Calculated properties

| formula | functional | Sb-S internuclear separation (center-ligand) [Å] | intrinsic atomic orbital charge on the central Sb [e] | Q_Bader of the central Sb [e] |
|---|---|---|---|---|
| gaseous Sb(SMe)3 | PBE0-D3(BJ) | 2.416 | 0.66 | 1.14 |